Simulation summary

Compound	Symmetry	Theory	Remark	Energy of mixing from LiSn2Cl5 and LiPb2Cl5 in the P1 structure [meV/atom]
triclinic PbSnLiCl5	P1	LDA	doubtful: it includes the strain energy of another functional's geometry	3.006